Computed values

When Sb_3/TiO$_{2}$(110) (rutile, clean surface) (adsorption only, no surface reaction) is calculated with rev-vdW-DF2 (remark: the same calculation in r2SCAN+rVV10 missed its lab check; depends on the slab's thickness), the energy of the heaped or upright form less the flat-lying form is 1.00 eV.
When Ni(CO)$_{2}$⁻ formation from gaseous Ni(CO)$_{2}$(N$_{2}$) by electron-induced dipolar dissociation with loss of N$_{2}$⁺ is calculated with CCSD(T)//ωB97X-D3(BJ) (remark: not checked against measurements; some of this molecule's thresholds have a large triples correction; spin-contaminated), the thermochemical threshold energy at 0 K is 15.85 eV.
We ran HSE06 on the Cl$_{\mathrm{C}}$-C$_{\mathrm{i}}$ complex in 4H-SiC (h configuration on the C sublattice, M(q = 0) = 1 μ_B, M(q = -1) = 0 μ_B) (remark: it has rearranged away from the named sites; such barriers missed their lab check, and real ones can be far lower) and found that its classical capture barrier from the configuration-coordinate curves (electron capture at charge 0) is 0.01 eV and its Marcus capture barrier (electron capture at charge 0) is 0.02 eV.
When the reactant complex of the gas-phase ligand exchange Ga(CH3)3 + Si(CH3)3(N(CH3)2) → Ga(N(CH3)2)(CH3)2 + Si(CH3)4 (singlet) is calculated with PW6B95-D3(BJ)//ωB97X-D3(BJ) (remark: not checked against measurements), the enthalpy at 298 K relative to the separated reactants is -69.5 kJ/mol.
We ran r²SCAN on BP (space group F-43m, no. 216) ([110] tensile deformation with full transverse and shear relaxation) (remark: past the first instability in r2SCAN) and found that its distance between the B-P neighbours that the load stretches most (at 22.5% tensile strain) is 2.220 Å, its distance between the B-P neighbours that the load stretches most (at 25% tensile strain) is 2.250 Å, its distance between the B-P neighbours that the load stretches most (at 27.5% tensile strain) is 2.280 Å, its distance between the B-P neighbours that the load stretches most (at 30% tensile strain) is 2.309 Å and its distance between the B-P neighbours that the load stretches most (at 32.5% tensile strain) is 2.339 Å.
When an F atom (in F4W; bonded to W) of the adsorbed product of the step WF5* → WF4* + F* (earlier: WF6 dissociates at its bond to F) on Al(111) (clean surface) (adsorbed at an areal density of 0.91/nm²) is calculated with RPBE ΔSCF on r2SCAN+rVV10 geometries (remark: not checked against measurements; not fully relaxed in its magnetic state; may be in another magnetic state; the product may have lower forms), the core-level F 1s binding-energy shift (relative to F bonded to W in gaseous WF6, after adding the adsorbate-free surface's work function) is -4.75 eV.
We ran HSE06 on r2SCAN geometries on Te dopant on the Si lattice site at the Shockley partial with 90° between its line and Burgers vector in Si (space group Fd-3m, no. 227) (Burgers vector 1/6⟨112⟩, line along ⟨110⟩, glide plane (111), core structure: glide set, with the single-period reconstruction, one defect per 15.4 Å of line) (remark: not checked against measurements) and found that its most stable charge state (at the core, Fermi level at mid-gap) is 0.00 e, its most stable charge state (in the bulk, Fermi level at mid-gap) is 2 e, its transition level above the bulk valence band (+1/0, at the core) is 0.48 eV, its transition level above the bulk valence band (+2/+1, in the bulk) is 0.76 eV and its transition level above the bulk valence band (+1/0, in the bulk) is 1.02 eV.
When the band of the Si-O stretch of OH bonded to Si (mixed with the bend of OH bonded to Si; motion of the slab's own bonds; the lower in wavenumber of 2 such; one mode per cell) at the reacting site before the step O-Hf(C5H5)2Cl* + H2O → O-Hf(C5H5)2(OH)* + HCl (earlier: HfCp2Cl2 binds at O-H and loses Cl as HCl) on α-cristobalite SiO$_{2}$(101) with a single-silanol density of 4.9 nm⁻² (1.6 nm² surface cell) is calculated with rev-vdW-DF2 (remark: such values missed their lab check in r2SCAN+rVV10), the harmonic wavenumber is 866 cm-1.
We ran HSE06 ΔSCF on r2SCAN+rVV10 geometries on a C atom (bonded to 2 H and 2 C) of intact adsorbed EtCOOH on monoclinic HfO$_{2}$ (-111) surface after fluorination (18.3 × 10¹⁴ F atoms/cm²) (adsorbed at an areal density of 0.76/nm²) (remark: its lab check passed, but had no case like this; the surface is metastable, as it has a lower form; a bond of the surface opens) and found that its core-level C 1s binding energy (from the vacuum level of the adsorbate-free surface, calibrated to one measured line) is 291.77 eV.
We ran ωB97X-D3(BJ) on the gas-phase insertion Pt(CH3)2(CO)2 + SiHCl → Pt(SiHClCH3)(CH3)(CO)2 and found that its Pt-C distance (reacting bond in the first reactant) is 2.09 Å, its Pt-C Mayer bond order (reacting bond in the first reactant) is 0.88 and its Hirshfeld charge on the Pt in the first reactant is 0.27 e.
We ran r2SCAN+rVV10 on the band of the rock of CH3 bonded to three Mo (mixed with the torsion of CH3 bonded to three Mo; the lower in wavenumber of 2 such; one mode per cell) at the reacting site after the step AlMe3 → AlMe2* + Me* on Mo(110) (clean) (1.1 nm² surface cell) (remark: not checked against measurements; the product may have lower forms) and found that its infrared intensity (per cell, field normal to the surface) is 0.0 km/mol.
When O$_{2}$/ZrN(100), clean surface (adsorbed as the whole molecule, 0.73 per square nanometre) is calculated with RPBE (remark: the same calculation in r2SCAN+rVV10 missed its lab check), the adsorption energy (negative if bound) is -3.24 eV.
When C$_{\mathrm{O}}$ in corundum (Al$_{2}$O$_{3}$) (N↑ − N↓ equivalent to 0 μB at q = +6 and 1 μB at q = +5, higher-lying local minimum at q = +5) is calculated with DD-r2SCAN (remark: it has rearranged away from the named sites; one charge is never the lowest (negative U); the same atoms are lower as another defect; an unsure charge correction; such values missed their lab check), the emission width at 0 K (electron capture at charge +6) is 0.75 eV and the emission width at 0 K (hole capture at charge +5) is 0.73 eV.
We ran HSE06 on r2SCAN geometries on the 90 O atoms in amorphous 5:1:6 indium-gallium-zinc oxide (defect-free, melt-quenched sample 6) (remark: such values missed their lab check; a learned potential made the glass) and found that its mean size of the quadrupole coupling C_Q of ¹⁷O (over all) is 3.07 MHz, its mean size of the quadrupole coupling C_Q of ¹⁷O (over the 24 bonded to 3 metals) is 4.28 MHz and its mean size of the quadrupole coupling C_Q of ¹⁷O (over the 65 bonded to 4 metals) is 2.63 MHz.
We ran ωB97M-V//ωB97X-D3(BJ) on the reaction Ir(hfac)(CO)2 + HI → IrI(CO)2 + Hhfac in the gas phase (Hhfac: hexafluoroacetylacetone (enol), hfac: hexafluoroacetylacetonate) (remark: this method missed its lab check on activation energies; a far lower saddle may exist) and found that its transition-state enthalpy at 298 K (relative to the separated reactants, singlet path, step 1 of 2) is 30.8 kJ/mol.
When inward migration of fluorine at the Si/Ti-terminated (210) surface of TiSi (axes b < c < a, 1.0 F atoms/nm², from its most stable site up to 2.15 Å deep to that 2.15 to 4.3 Å deep) is calculated with r2SCAN+rVV10 + harmonic transition-state theory on rescaled rev-vdW-DF2 geometries and vibrations (remark: not checked against measurements; a host atom moved far off its site; the saddle leads to a state with a displaced host atom), the log10 of the rate constant in s⁻¹ (200 °C) is 0.4, the log10 of the rate constant in s⁻¹ (300 °C) is 2.5 and the log10 of the rate constant in s⁻¹ (400 °C) is 4.0.
We ran r²SCAN on Fe$_{\mathrm{Al}}$ in rhombohedral perovskite LaAlO$_{3}$ (ground-state structure at each charge state q) (remark: rough, as the host's stress is far from linear; the spin is unsure; the supercell may bias an open shell's anisotropy; not checked against measurements) and found that its slope of the formation energy with tensile biaxial strain in the (001) plane (charge +1, Fermi level at the valence band top) is -13 meV/%, its slope of the formation energy with tensile strain under uniaxial stress along [100] (charge +1, Fermi level at the valence band top, minimum over orientations) is -5 meV/% and its slope of the formation energy with tensile strain under uniaxial stress along [100] (charge +1, Fermi level at the valence band top, maximum over orientations) is -1 meV/%.
We ran DD-RSH-CAM on Sn$_{\mathrm{Ga}}$ in gallium aluminum arsenide Ga$_{7}$AlAs$_{8}$ (space group F-43m, no. 216) (ordered alloy, Wyckoff position 4a, coordinated by 4 As at an average distance of 2.46 Å) (remark: this method missed its lab check) and found that its highest stable charge is 1 e and its lowest stable charge is 0.00 e.
When the reaction Ir(cod)(Cp)* → Ir(Cp)* + cod* on Ir(211) precovered with 5.5 H per nm² (1.82 nm² cell, cod: 1,5-cyclooctadiene) is calculated with RPBE//rev-vdW-DF2 (remark: the barrier may be far too high, as the path may not begin at the reactant's lowest pose; the clean surface was searched harder than the layer; DFT didn't follow the whole path; the clean surface's value is doubtful), the energy of the transition state less that on the clean surface, both relative to the gas is -2.97 eV.
We ran r2SCAN with a full core hole on the O atom (of those within 4 Å) whose 1s level changes most at an O vacancy (charge +2) in amorphous 3:2:1 indium-gallium-zinc oxide (remark: such values missed their lab check; a learned potential made the glass; some sites aren't minima in HSE06; some sites include a lasting rearrangement of the glass) and found that its shift of the centroid of the O K-edge absorption (relative to the same atom without the defect, mean over the 3 sites where it's bonded to 3 In) is -0.10 eV, its shift of the centroid of the O K-edge absorption (relative to the same atom without the defect, mean over the 4 sites where it's bonded to 3 In and 1 Ga) is 0.14 eV, its shift of the centroid of the O K-edge absorption (relative to the same atom without the defect, mean over the 3 sites where it's bonded to 4 In) is 0.08 eV, its shift of the centroid of the O K-edge absorption (relative to the same atom without the defect, mean over the 3 sites where it's bonded to 1 In and 2 Ga) is -0.23 eV, its shift of the centroid of the O K-edge absorption (relative to the same atom without the defect, mean over the 5 sites where it's bonded to 1 In, 1 Ga and 1 Zn) is -0.10 eV and its shift of the centroid of the O K-edge absorption (relative to the same atom without the defect, mean over the 3 sites where it's bonded to 1 In, 1 Ga and 2 Zn) is -0.24 eV.
When the reaction Br(g) → Br(surface) on initially bare CoSi2(111), ending in a Si-Co-Si trilayer, after adsorbing 8.2 Br per nm² (1.10 nm² cell) is calculated with rev-vdW-DF2//r2SCAN+rVV10 (remark: not checked against measurements), the mean reaction energy (from zero up to this coverage) is -2.93 eV.
We ran binary-encounter-Bethe (BEB) theory on Hartree-Fock orbitals with an ωB97M-V threshold on gaseous TeF3 (name: tellurium trifluoride) (remark: this method missed its lab check) and found that its peak total electron-impact ionization cross section is 6.37 Å².
We ran r2SCAN-D4//ωB97X-D3(BJ) on the homogeneous gas-phase protolytic reaction between VOCl$_{3}$ and HI producing VOCl$_{2}$I and HCl (remark: the same calculation in ωB97M-V missed its lab check on transition metals' reaction enthalpies) and found that its reaction enthalpy at 298 K is 1.8 kJ/mol.
When the C$_{\mathrm{B}}$-C$_{\mathrm{N}}$ complex in hexagonal BN (at the measured lattice, charge +1, spin 1/2, about C2v symmetry, nucleus: B with 2 N at 1.43 Å and 1 C at 1.54 Å, 1.54 Å from the atom with the most spin, mean of 2 alike) is calculated with HSE06 (remark: in a test radical the isotropic part was over 25% off the all-electron value), the principal ¹¹B hyperfine value (smallest in size) is -16.3 MHz, the principal ¹¹B hyperfine value (middle in size) is -18.7 MHz, the principal ¹¹B hyperfine value (largest in size) is -21.1 MHz and the core-polarization part of the isotropic ¹¹B hyperfine coupling is 0.82 MHz.
We ran r2SCAN + Landauer transport on Cl at the (11-23)[1-100] symmetric tilt boundary in hexagonal close-packed Ru (substitutional solute on the Ru site, 1.21 atoms nm⁻²) (remark: this method missed its lab check on pure metals' clean boundaries; may not be converged) and found that its specific resistance added to the clean boundary's is 0.028 fΩ m², its specific resistance is 0.678 fΩ m², its mean electron reflection probability is 54.2 % and its Landauer conductance per area is 0.7991 ×10¹⁵ S/m².
When antipolar o-ZrO$_{2}$ (Pbca) with 12.5% Y cation substitution compensated by 3.12% vacancies on the O sublattice (polar-phase (001) in-plane lattice, ε$_{∥}$ = +2%, this phase in its lowest-energy epitaxial orientation, single quasirandom Zr$_{28}$Y$_{4}$O$_{62}$ supercell) is calculated with HSE06 on r2SCAN+rVV10 geometries (remark: not checked against measurements), the calculated band gap (counting any defect levels) is 5.25 eV.
When an O atom (bonded to 4 In; 3.81 Å from the defect) at an O vacancy holding one H (charge +1; as H on metal; the missing O was bonded to 4 In; nearest metals In at 2.2 Å, In at 2.3 Å, In at 2.3 Å, In at 2.6 Å and In at 3.9 Å) in amorphous In$_{2}$O$_{3}$ is calculated with r²SCAN (remark: such values missed their lab check; a learned potential made the glass; the sign means little, as η is near 1), the quadrupole coupling C_Q of ¹⁷O is -2.71 MHz and the field-gradient asymmetry η is 0.99.
When the reaction Ru(C6H6)(chd)* → Ru(cyclo[CCHCHCHCHCH])(chd)* + H* on Al-terminated RuAl(100) precovered with 16.1 H per nm² (1.61 nm² cell, chd: 1,3-cyclohexadiene) is calculated with optB88-vdW//rev-vdW-DF2 (remark: the same calculation in rev-vdW-DF2 missed its lab check on clean surfaces' barriers; the barrier may be too high, as the path starts above the reactants' lowest state), the activation barrier from the adsorbed reactant is 1.26 eV.
We ran PBE0-D3(BJ) on r2SCAN+rVV10 geometries on the reaction Si-O + HCl → Si-Cl + H-O of one molecule with one Si-O bond in a-Zn$_{2}$SiO$_{4}$ (one scissile bond (1.65 Å, chosen for a low TS), attacked Si center bound to 4 O, leaving-group O to 1 Si and 3 Zn at 89°, 121° and 123° to the scissile bond) (remark: a learned potential made the glass) and found that its calculated gap of the cell at Γ (before the molecule comes) is 4.85 eV.
We ran r²SCAN on the Hf$_{\mathrm{Y}}$-H$_{\mathrm{i}}$ complex in cubic Y$_{2}$O$_{3}$ (space group Ia-3, no. 206) (charge state 0, at the Y site with 6 O neighbors at 2.28 Å) and found that its Bader charge of O (one atom 0.9 Å from the defect's centre) is -1.42 e, its Bader charge of Y (one atom 2.0 Å from the defect's centre) is 2.20 e, its Bader charge of O (one atom 2.4 Å from the defect's centre) is -1.44 e, its Bader charge of Y (one atom 2.5 Å from the defect's centre) is 2.20 e, its Bader charge of O (mean over 3 atoms 2.8 Å from the defect's centre) is -1.45 e and its Bader charge of O (one atom 3.3 Å from the defect's centre) is -1.44 e.
When a vacant O site near the interface of orthorhombic-phase Hf$_{0.5}$Zr$_{0.5}$O$_{2}$(100) on amorphous Al$_{2}$O$_{3}$ (0.1 Å into the orthorhombic Hf0.5Zr0.5O2 from interface 2, total charge +1, reaction: H in the O vacancy → the vacancy + H on a nearby anion) is calculated with r2SCAN + transition-state theory with a kT/h prefactor (remark: one path at one site in one model; the products have a lower arrangement; not checked against measurements), the log10 of the zero-point-corrected reverse rate per second (at 125 °C) is 9.6 and the log10 of the zero-point-corrected reverse rate per second (at 400 °C) is 11.2.
When the reactant complex of the gas-phase oxidative addition TaHCp2 + SiH4 → TaH2(SiH3)Cp2 (total spin 1) is calculated with r2SCAN-D4//ωB97X-D3(BJ) (remark: not checked against measurements; strong spin-orbit coupling is left out), the enthalpy at 298 K relative to the separated reactants is -6.4 kJ/mol.